compound	symmetry	functional	second-order elastic constant C<sub>11</sub> [GPa]	second-order elastic constant C<sub>12</sub> [GPa]	second-order elastic constant C<sub>13</sub> [GPa]	second-order elastic constant C<sub>33</sub> [GPa]	second-order elastic constant C<sub>44</sub> [GPa]	second-order elastic constant C<sub>66</sub> [GPa]
Mg<sub>2</sub>PtAu	P4/mmm	r²SCAN	122	105	104	122	69.8	59.2
AgInGeO<sub>4</sub>	I-4	r²SCAN	97.3	65.5	58.1	56.9	15.0	16.9